Computed values

- TiBr4 adsorbed on α-cristobalite SiO2(101) with 2.4 OSiMe3 and 2.4 OH per nm², coverage 0.61 per nm², intact: RPBE-D3//r²SCAN+rVV10 (remark: not checked against measurements; distant slab atoms move, so it may depend on the cell's size; one of several forms of this termination) adsorption energy (negative if bound) -0.33 eV